Computed values

PBE0-D3(BJ)//ωB97X-D3(BJ) gives the gas-phase dissociative electron attachment e⁻ + InMe2Ph → InMe2⁻ + Ph (remark: not checked against measurements) a 0 K thermochemical limit for the reaction of 1.90 eV. scalar-relativistic LDA gives a pair of neutral Y and Au atoms in vacuum (lowest electronic state found, relative to the separate atoms) (remark: not checked against measurements) a pair interaction energy at an interatomic distance of 0.35 Å of 10381.0 eV, a pair interaction energy at an interatomic distance of 0.4 Å of 7147.3 eV, a pair interaction energy at an interatomic distance of 0.45 Å of 5009.6 eV, a pair interaction energy at an interatomic distance of 0.5 Å of 3553.7 eV, a pair interaction energy at an interatomic distance of 0.6 Å of 1918.1 eV and a pair interaction energy at an interatomic distance of 0.7 Å of 1114.9 eV.